First-principles data

Formula & Symmetry & Case & Method & Result \\
\hline
ordered ZnSe$_{0.5}$S$_{0.5}$ & P3m1 & substitutional fluorine impurity at the selenium site (F$_{\mathrm{Se}}$) & DD-RSH-CAM & (+1/-1) level relative to the valence band maximum 2.59 eV; (+1/-1) level's depth below the conduction band minimum 0.69 eV \\
dolomite-type MgSn(BO$_3$)$_2$ & - & (01$\bar{1}$2) surface, half a plane of O termination above half a plane of B$_2$O$_2$, half a plane of O and MgSn, from the bulk band edges & hybrid DFT (HSE06) & EA 3.6 eV \\
LiMg$_4$Os$_2$H$_{13}$ & P6$_3$/mmc & magnesium-on-osmium antisite (Mg$_{\mathrm{Os}}$) & hybrid DFT (HSE06) & (+2/0) level relative to the valence band maximum 2.46 eV; (+2/0) level's depth below the conduction band minimum 2.13 eV \\
Rb6InP3S14 & C2/c & interstitial H, in the growth that favours it most & r2SCAN+rVV10 with HSE06 band edges & formation energy with the Fermi level at midgap 1.60 eV \\